DFT results

| Crystal | Case | Method | Remark | Binding energy E_b of the carbon 1s level with respect to the vacuum level of the surface without adsorbates (calibrated to one measured line) [eV] |
|---|---|---|---|---|
| bare AlN (10-10) substrate | C atom (bonded to H, O and 2 C) of intact adsorbed iPrOH, θ = 1.08 nm⁻² | r²SCAN ΔSCF on r²SCAN+rVV10 geometries | its lab check passed, but had no case like this; at best metastable, as a reacted form is lower | 292.29 |